DFT results

Crystal  Space group  Theory  Remark  Mixing enthalpy with respect to Cmcm Mg$_2$AgF$_5$ and Cmcm Zn$_2$AgF$_5$ [meV per atom]
MgZnAgF$_5$  Cmc2$_1$, orthorhombic  AM05  doubtful: it includes the strain energy of another functional's geometry  0.106